DFT results

According to r²SCAN ΔSCF on r²SCAN+rVV10 geometries, an O atom (in C4H10AlO3; bonded to O and C; accepting an H bond from O) of the adsorbed product of the step O-AlEt2* + O3 → O-AlEt(CH2CH2-OOOH)* (earlier: AlEt3 monomer binds at O-H and loses Et as C2H6) on α-cristobalite SiO2(101) with 4.9 single silanols per nm² (coverage 0.61 per nm²) (remark: its lab check passed, but had no case like this; the product may have lower forms; less sure, as electrons probably drifted into a level that the hole pulls down) has an O 1s core-level binding energy (CLBE, from the surface's pre-adsorption vacuum level, aligned to one measured peak) of 538.81 eV, a ΔEB(O 1s) relative to the substrate line of 0.84 eV and a ΔBE_final(O 1s) vs. substrate peak of -0.59 eV. According to HSE06 ΔSCF on r²SCAN+rVV10 geometries, a surface O atom (bonded to H and 2 Zn; accepting an H bond from O; 0.1 Å above the adsorbate-free surface's top heavy atom; one of 2 alike) beside intact adsorbed Hf(NMe2)4 on hydroxylated (0001) surface of wurtzite ZnO with 5.6 bridging OH groups per nm² (surface coverage 0.92 nm⁻²) (remark: its lab check passed, but had no case like this; the slab has an unscreened polarization field; the slab's own field lowers the top's lines by roughly 0.2 eV against the substrate's; a bond of the surface opens) has an O 1s core-level binding energy (CLBE, from the surface's pre-adsorption vacuum level, aligned to one measured peak) of 534.04 eV and a ΔEB(O 1s) relative to the substrate line of 0.92 eV. At the r²SCAN ΔSCF on r²SCAN+rVV10 geometries level, a surface O atom (bonded to H and 2 Al, and to Ga of the adsorbate; donating 2 H bonds to O; level with the adsorbate-free surface's top heavy atom; one of 3 alike) beside the adsorbed product of the step O-H* + Ga2Cl6 → O-Ga2Cl5* + HCl on α-Al2O3 (0001) (hydroxylated, bridging OH: 15.3 nm⁻²) (surface coverage 0.73 nm⁻²) (remark: its lab check passed, but had no case like this; the product may have lower forms) shows an O 1s core-level binding energy (CLBE, from the surface's pre-adsorption vacuum level, aligned to one measured peak) of 536.21 eV, a ΔEB(O 1s) relative to the substrate line of 1.97 eV, an initial-state contribution to the O 1s core-level shift relative to the substrate peak of 1.59 eV and a ΔBE_final(O 1s) vs. substrate peak of 0.38 eV. At the PBEsol ΔSCF on r²SCAN+rVV10 geometries level, an O atom (in H3OSi; bonded to H and Si, and to Hf of the surface) of the adsorbed product of the step O-SiH2(NEt2)* + H2O → O-SiH2(OH)* + HNEt2 (earlier: SiH2(NEt2)2 binds at O-H and loses NEt2 as HNEt2) on hydroxylated monoclinic HfO2(-111), with 2.3 terminal OH and 2.3 bridging OH per nm² (coverage 0.76 per nm²) (remark: its lab check passed, but had no case like this; the product may have lower forms) shows an O 1s core-level binding energy (CLBE, from the surface's pre-adsorption vacuum level, aligned to one measured peak) of 537.76 eV and a ΔEB(O 1s) relative to the substrate line of 2.41 eV.